- Hf3Ni2CuAl3 (space group P-62m): r²SCAN mean Bader charge (Hf) 1.51 e, mean Bader charge (Ni) -2.27 e, mean Bader charge (Cu) -2.89 e, mean Bader charge (Al) 0.97 e
- orthorhombic Rb2CrCl5·H2O (space group Pnma): r2SCAN+U mean Bader charge (Rb) 0.88 e, mean Bader charge (Cr) 1.72 e, mean Bader charge (O) -1.23 e, mean Bader charge (H) 0.63 e, mean Bader charge (Cl) -0.70 e
- monoclinic Cl6KMo (space group Cm): r2SCAN+U+rVV10 mean Bader charge (K) 0.89 e, mean Bader charge (Mo) 2.17 e, mean Bader charge (Cl) -0.51 e
- cubic BaO6SbSrY (space group F-43m): r²SCAN mean Bader charge (Ba) 1.58 e, mean Bader charge (Sr) 1.65 e, mean Bader charge (Y) 2.21 e, mean Bader charge (Sb) 3.07 e, mean Bader charge (O) -1.42 e
- orthorhombic CaCu2Mg4 (space group Cmmm): r²SCAN mean Bader charge (Ca) 1.39 e, mean Bader charge (Mg) 0.85 e, mean Bader charge (Cu) -2.40 e
- monoclinic CuPdSn2 (space group P2_1/m): r²SCAN mean Bader charge (Pd) -0.75 e, mean Bader charge (Cu) -0.13 e, mean Bader charge (Sn) 0.44 e
- orthorhombic GeNbTe4 (space group Cmc2_1): r2SCAN+rVV10 mean Bader charge (Ge) 0.23 e, mean Bader charge (Nb) 1.28 e, mean Bader charge (Te) -0.38 e
- tetragonal Ga5Sc4Zr (space group P4/mmm): r²SCAN mean Bader charge (Sc) 1.33 e, mean Bader charge (Zr) 1.00 e, mean Bader charge (Ga) -1.26 e
- monoclinic O9P2Sn4 (space group P2_1/c): r²SCAN mean Bader charge (Sn) 1.47 e, mean Bader charge (P) 3.87 e, mean Bader charge (O) -1.51 e
- rhombohedral Ag4GeP10 (space group R3m): r²SCAN mean Bader charge (Ag) 0.16 e, mean Bader charge (Ge) 0.48 e, mean Bader charge (P) -0.11 e
- tetragonal LaO12Sr3V4 (space group I4/m): r2SCAN+U mean Bader charge (Sr) 1.63 e, mean Bader charge (La) 2.16 e, mean Bader charge (V) 2.14 e, mean Bader charge (O) -1.30 e
- monoclinic La3Pd3Si (space group C2/m): r²SCAN mean Bader charge (La) 1.40 e, mean Bader charge (Pd) -1.27 e, mean Bader charge (Si) -0.38 e
- hexagonal NiS8Ta4 (space group P6_3/mmc): r²SCAN mean Bader charge (Ni) 0.81 e, mean Bader charge (Ta) 1.74 e, mean Bader charge (S) -0.97 e
- monoclinic K2MgP2S6 (space group P2_1/c): r2SCAN+rVV10 mean Bader charge (K) 0.86 e, mean Bader charge (Mg) 1.70 e, mean Bader charge (P) 1.37 e, mean Bader charge (S) -1.02 e
- monoclinic C13H19N3O5 (space group P2_1): r2SCAN+rVV10 mean Bader charge (C) 0.35 e, mean Bader charge (H) 0.30 e, mean Bader charge (O) -1.27 e, mean Bader charge (N) -1.29 e
- tetragonal CoPt2Rh9 (space group P4/mmm): r²SCAN mean Bader charge (Co) 0.51 e, mean Bader charge (Rh) 0.01 e, mean Bader charge (Pt) -0.31 e
- C12H10N4O2 (space group P21/c): r2SCAN+rVV10 mean Bader charge (C) 0.50 e, mean Bader charge (H) 0.17 e, mean Bader charge (O) -1.21 e, mean Bader charge (N) -1.34 e
- monoclinic CsGaS3 (space group P2_1/c): r2SCAN+rVV10 mean Bader charge (Cs) 0.84 e, mean Bader charge (Ga) 1.28 e, mean Bader charge (S) -0.71 e
- monoclinic NiO12P4Zn (space group C2/c): r2SCAN+U mean Bader charge (Zn) 1.51 e, mean Bader charge (Ni) 1.46 e, mean Bader charge (P) 3.89 e, mean Bader charge (O) -1.54 e
- rhombohedral Ga2Nb3S6 (space group R32): r2SCAN+rVV10 mean Bader charge (Ga) 0.64 e, mean Bader charge (Nb) 1.58 e, mean Bader charge (S) -1.00 e
- orthorhombic Au2Y6Zn (space group Immm): r²SCAN mean Bader charge (Y) 1.14 e, mean Bader charge (Au) -2.28 e, mean Bader charge (Zn) -2.28 e
- tetragonal AlGaPd2Sr (space group P4/nmm): r²SCAN mean Bader charge (Sr) 1.40 e, mean Bader charge (Pd) -1.48 e, mean Bader charge (Ga) 0.17 e, mean Bader charge (Al) 1.38 e
- orthorhombic AlLa3Mg (space group Cmcm): r²SCAN mean Bader charge (La) 0.64 e, mean Bader charge (Mg) -0.22 e, mean Bader charge (Al) -1.71 e
- orthorhombic As2La4O3S6 (space group Iba2): r²SCAN mean Bader charge (La) 2.05 e, mean Bader charge (As) 0.91 e, mean Bader charge (O) -1.34 e, mean Bader charge (S) -1.00 e
- monoclinic S2Se2SiSr2 (space group P2_1/m): r2SCAN+rVV10 mean Bader charge (Sr) 1.56 e, mean Bader charge (Si) 2.50 e, mean Bader charge (Se) -1.34 e, mean Bader charge (S) -1.47 e
- VOTe (space group Pmmn): r2SCAN+rVV10 mean Bader charge (V) 1.70 e, mean Bader charge (O) -1.19 e, mean Bader charge (Te) -0.51 e
- LaP (space group P63/mmc): r2SCAN+rVV10 mean Bader charge (La) 1.67 e, mean Bader charge (P) -1.67 e
- trigonal BaSe6Ta2 (space group P-31m): r2SCAN+rVV10 mean Bader charge (Ba) 1.54 e, mean Bader charge (Ta) 2.01 e, mean Bader charge (Se) -0.93 e
- orthorhombic LaSrZn4 (space group Pmmm): r²SCAN mean Bader charge (Sr) 1.35 e, mean Bader charge (La) 1.40 e, mean Bader charge (Zn) -0.69 e
- tetragonal GaPd14Sn (space group P4/mmm): r²SCAN mean Bader charge (Pd) -0.12 e, mean Bader charge (Ga) 0.71 e, mean Bader charge (Sn) 0.95 e
- tetragonal CaGe4Mn4Y (space group P4/mmm): r²SCAN mean Bader charge (Ca) 1.42 e, mean Bader charge (Y) 1.70 e, mean Bader charge (Mn) 0.42 e, mean Bader charge (Ge) -1.20 e
- cubic NV3Zn3 (space group Fd-3m): r²SCAN mean Bader charge (V) 1.01 e, mean Bader charge (Zn) -0.42 e, mean Bader charge (N) -1.79 e